Within r2SCAN meta-GGA, Rh migration by the vacancy mechanism in IrAl [Pm-3m] (on Al's site, paired with a vacancy of Al) is found to have a Bader charge of Rh (at the transition state) of -1.96 e, a magnetic moment of Rh (at the transition state) of 0 μB, a relaxation volume (at the transition state) of 2.9 Å³, a shortest Rh-Al distance (at the transition state) of 2.29 Å and a shortest Rh-Ir distance (at the transition state) of 2.60 Å.
Rh diffusion by exchange with a vacancy in TaB₂ [No. 191] (Ta-site substitutional–vacancy pair, vacancy also on the Ta site) was studied in r2SCAN meta-GGA, where its Bader charge of Rh (at the transition state) equals -0.35 e, its magnetic moment of Rh (at the transition state) equals 0 μB, its relaxation volume (at the transition state) equals 4.4 Å³, its shortest Rh-B distance (at the transition state) equals 2.10 Å and its shortest Rh-Ta distance (at the transition state) equals 2.66 Å.
A Rh-on-Si substitution in TiSi₂ [No. 63] (lowest-energy inequivalent site) was studied in r2SCAN meta-GGA, where its Bader charge of Rh equals -1.09 e, its magnetic moment of Rh equals 0 μB, its relaxation volume equals 1.4 Å³, its shortest Rh-Si distance equals 2.45 Å and its shortest Rh-Ti distance equals 2.66 Å.